Simulation summary

According to r2SCAN, intrinsic part, bands filled at 300 K, tetragonal BaNb₇O₉ [P4/mmm] has a r2SCAN spin Hall conductivity with spin polarization parallel to the spin current of 17 ħ/e S/cm and a r2SCAN SHC of -44 ħ/e S/cm.
At the r2SCAN, intrinsic part, bands filled at 300 K level, rhombohedral HfTa₂C₂ [R3̄m] shows a r2SCAN spin Hall conductivity with spin polarization parallel to the spin current of 22 ħ/e S/cm and a r2SCAN SHC of -841 ħ/e S/cm.
According to r2SCAN, intrinsic part, bands filled at 300 K, tetragonal TaNb₂O₆ [P4₂/mnm] has a r2SCAN spin Hall conductivity with spin polarization parallel to the spin current of 22 ħ/e S/cm and a r2SCAN SHC of -22 ħ/e S/cm.
According to r2SCAN, intrinsic part, bands filled at 300 K, orthorhombic PbPoTe [Fmmm] has a r2SCAN spin Hall conductivity with spin polarization parallel to the spin current of 240 ħ/e S/cm and a r2SCAN SHC of 143 ħ/e S/cm.
At the r2SCAN, intrinsic part, bands filled at 300 K level, monoclinic PaMnGe [C2/m] shows a r2SCAN spin Hall conductivity with spin polarization parallel to the spin current of 307 ħ/e S/cm and a r2SCAN SHC of 65 ħ/e S/cm.
According to r2SCAN, intrinsic part, bands filled at 300 K, tetragonal IrIn₃ [P4₂/mnm] has a r2SCAN spin Hall conductivity with spin polarization parallel to the spin current of 33 ħ/e S/cm and a r2SCAN SHC of -38 ħ/e S/cm.
At the r2SCAN, intrinsic part, bands filled at 300 K level, trigonal PaU₃MoRe [P3m1] shows a r2SCAN spin Hall conductivity with spin polarization parallel to the spin current of 748 ħ/e S/cm and a r2SCAN SHC of -1231 ħ/e S/cm.
At the r2SCAN, intrinsic part, bands filled at 300 K level, tetragonal PaGeTe [I4/mmm] (remark: without its moments) shows a r2SCAN spin Hall conductivity with spin polarization parallel to the spin current of 169 ħ/e S/cm and a r2SCAN SHC of -278 ħ/e S/cm.
According to r2SCAN, intrinsic part, bands filled at 300 K, Ta6O [C2/m] has a r2SCAN spin Hall conductivity with spin polarization parallel to the spin current of 200 ħ/e S/cm and a r2SCAN SHC of -597 ħ/e S/cm.